DFT results

Task: estimate the PBE+D3(BJ) result for rh-indium oxide(0001) surface (7.3 Å thick layer).
Answer: E_vac − E_VBM 6.70 eV
When In2O3 (Ia-3) is measured, the ionisation energy is 8.15 eV.

Q: What does DFT (PBE) give for Ga3PAsSb(11-20) surface in P3m1, trigonal (8.1 Å thick layer)?
A: The E_vac − E_VBM is 4.87 eV.

Task: estimate the hybrid DFT (HSE06) result for α-calcium hydride(010) surface (3.5 Å thick layer).
Answer: E_vac − E_VBM 5.78 eV

Task: estimate the DFT (PBEsol) result for GeZrO4(010) surface in Cmmm, orthorhombic (13.4 Å thick layer).
Answer: E_vac − E_VBM 7.39 eV

Q: What does DFT (r2SCAN) give for the (100) surface of MgCoO2 in Pmn21 (6.6 Å film) (remark: not the ground state)?
A: The E_vac − E_VBM is 4.10 eV.

Task: estimate the DFT (PBEsol) result for MgZnO2(010) surface in C2/m, monoclinic (6.0 Å thick layer).
Answer: E_vac − E_VBM 4.94 eV

Task: estimate the optB88-vdW result for Sc3InN4(010) surface in C2/m, monoclinic (6.5 Å thick layer).
Answer: E_vac − E_VBM 4.16 eV

Task: estimate the r²SCAN+D3(BJ) result for a (110)-oriented film of CdSe (cadmium selenide) (thickness ≈ 9 Å, S substituted for the outermost Se).
Answer: E_vac − E_VBM 6.10 eV

Task: estimate the DFT (PBE) result for a sheet of In8I5Cl3 (remark: doubtful).
Answer: E_vac − E_VBM 4.63 eV

Q: What does DFT (PBEsol) give for Ti2SeS(100) surface in Imm2, orthorhombic (6.6 Å thick layer)?
A: The E_vac − E_VBM is 3.89 eV.

Task: estimate the hybrid DFT (HSE06) result for chalcopyrite copper gallium telluride(110) surface in I-42d, tetragonal (8.6 Å thick layer).
Answer: E_vac − E_VBM 5.34 eV

Q: What does DFT (PBEsol) give for a (111)-oriented film of Ag2O (silver oxide) (thickness ≈ 11 Å, S substituted for the outermost O)?
A: The E_vac − E_VBM is 5.20 eV.

Task: estimate the rev-vdW-DF2 result for a 2D slab of BSb (boron antimonide) in Fmm2, orthorhombic (layer number N = 1).
Answer: E_vac − E_VBM 4.68 eV

Q: What does DFT (PBEsol) give for rocksalt magnesium sulfide(001) surface in Fm-3m, cubic (10.4 Å thick layer)?
A: The E_vac − E_VBM is 5.63 eV.

Q: What does PBEsol+D3 give for a 2D slab of Bi2Te3 (bismuth telluride) in R-3m, rhombohedral (layer number N = 1)?
A: The E_vac − E_VBM is 5.39 eV.
Experiment gives Bi2Te3 (R-3m) an ionisation energy of 5.3 eV (photoemission threshold).

Task: estimate the DFT (PBEsol) result for a sheet of TiS3.
Answer: E_vac − E_VBM 5.39 eV